{"formula": "BaPt4Al4", "case": "film, in (101) orientation,, roughly 8 angstroms thick, using the ordered phase's crystallographic axes, outermost aluminum atoms replaced by indium", "xc": "r²SCAN", "WF [eV]": 4.30}
{"formula": "V10Mo", "sg": "#12", "case": "(100)-oriented surface, 5.3 Å thick film", "xc": "GGA-PBEsol", "WF [eV]": 3.74}
{"formula": "HfCrRuAl", "sg": "#216", "case": "(110)-oriented surface, 15.4 Å thick film", "xc": "HSE", "WF [eV]": 4.18}
{"formula": "Rh2CoAl", "sg": "#156", "case": "(11-20)-oriented surface, 6.7 Å thick film", "xc": "r²SCAN", "WF [eV]": 4.42}